Calculated properties

Nb6FeRh [No. 200], (211) surface plane by r2SCAN meta-GGA -> surface energy per unit area 2.59 J m⁻²
CsCeS2 [No. 166], (10-14) surface plane by r2SCAN meta-GGA -> surface energy per unit area 0.35 J m⁻²
α-Cu2As2O7, (021) surface plane by r2SCAN meta-GGA -> surface energy per unit area 0.62 J m⁻²
Hf3ZrO [No. 8], (20-1) surface plane by r2SCAN+rVV10 -> surface energy per unit area 2.31 J m⁻²